Crystal  Symmetry  Theory  Atomic volume [Å^3/atom]
LuMoC2  R-3m, No. 166  r2SCAN  11.8